Task: estimate the rev-vdW-DF2 result for tetragonal MoB.
Answer: energy of a Cmcm polymorph relative to this structure 0.011 eV/atom

Task: estimate the r2SCAN molecular dynamics result for one impact of a neutral 25 eV He atom on clean W(100) (incidence ⊥ surface, top-layer W 0.46 Å off the incident axis, another W 1.80 Å off it at depth 1.5 Å, slab T = 0 K, depth from the top host atom (+ below, − above)) (remark: one trajectory, not a mean).
Answer: E_kin,proj(t = 13 fs) 22.46 eV, E_kin,proj(t = 16.9 fs) 23.21 eV, E_kin,proj(t = 20.8 fs) 23.56 eV, E_kin,proj(t = 22.7 fs) 23.61 eV and E_kin,proj(t = 26.6 fs) 23.64 eV

Q: What does r2SCAN ΔSCF on r2SCAN+rVV10 geometries give for a surface O atom (bonded to 2 Ga, and to Cl of the adsorbate; 0.3 Å below the adsorbate-free surface's top heavy atom) beside intact adsorbed Cl2 on bare a-InGaZnO4 (0.86 nm⁻² coverage) (remark: its lab check passed, but had no case like this; one small patch, and a learned potential made the glass; partly dissociated, with a bond stretched by over 18%; at best metastable, as a reacted form is lower)?
A: The O 1s BE (vs. E_vac of the adsorbate-free surface, one-point calibration to experiment) is 537.17 eV, the EB(O 1s) − EB(substrate O 1s) is 1.13 eV, the initial-state part of BE(O 1s) − BE(substrate O 1s) is 1.62 eV and the final-state (screening) contribution to the O 1s binding energy shift from the substrate line is -0.49 eV.

Task: estimate the RPBE//rev-vdW-DF2 result for scission of chemisorbed SiCl3OH into adsorbed SiCl2OH and adsorbed Cl on CsCl-type RuSi(110) with Ru/Si termination.
Answer: transition-state energy referenced to the vapor-phase reactant 1.37 eV